First-principles data

We ran RPBE + transition-state theory with a kT/h prefactor on a regular Si-O bond near the interface of orthorhombic Hf0.5Zr0.5O2(100) on amorphous SiO2 (0.6 Å into the amorphous SiO2 from interface 1, total charge 0, reaction: Si-O + H2 → Si-H + H-O) (remark: one path at one site in one model; may include a change elsewhere in the stack; not checked against measurements) and found that its log₁₀ of the forward reaction rate (s⁻¹) including zero-point energy at 125 °C is -23.3, its log₁₀ of the forward reaction rate (s⁻¹) including zero-point energy at 400 °C is -8.3, its log10 of the ZPE-corrected reverse rate constant in s⁻¹ at 125 °C is 6.4 and its log10 of the ZPE-corrected reverse rate constant in s⁻¹ at 400 °C is 9.3.